SnGe3 in R3m, Va_{Sn}^0 center (site 2 of 2), 32-atom cell
functional: r²SCAN+SOC
density of states within about 0.4 eV of the Fermi level: 0.213 states/eV per atom

BaMg8Al4 in I4/mmm, Au_{Mg} center (10-fold site), 1 in 32
functional: MS-PBEl
density of states within about 0.4 eV of the Fermi level: 0.375 states/eV per atom

TiCoNi2Al4 in P4/mmm
functional: DFT (PBEsol)
density of states within about 0.4 eV of the Fermi level: 0.580 states/eV per atom

Au5Cu in P-62m
functional: HSEsol
density of states within about 0.4 eV of the Fermi level: 0.276 states/eV per atom

BaPdP in P-6m2, Va_{P}^0 center, 24-atom cell
functional: rev-vdW-DF2
remark: doubtful
density of states within about 0.4 eV of the Fermi level: 0.450 states/eV per atom

TiMo2Pt in P42/mmc
functional: mBEEF
density of states within about 0.4 eV of the Fermi level: 1.078 states/eV per atom

MnFe2MgN in P4/mmm
functional: optB86b-vdW+SOC
density of states within about 0.4 eV of the Fermi level: 1.014 states/eV per atom
largest spin moment on one atom: 2.904 μB
largest orbital moment on one atom, in size: 0.038 μB

NiCu5Al4 in Cm, neutral Al-on-Cu antisite (next to 6 Al, 4 Cu and 2 Ni), 30-atom cell
functional: DFT (PBEsol)
density of states within about 0.4 eV of the Fermi level: 0.287 states/eV per atom